Calculated properties

Calculations on Fe$_2$Al$_9$ (P2$_1$/c, no. 14) with r2SCAN yield a formation energy of -0.14 eV atom⁻¹.

Calculations on the (100) surface of Hf3O3N2 (Cmcm) with r2SCAN yield a specific surface energy of 1.34 J m-2.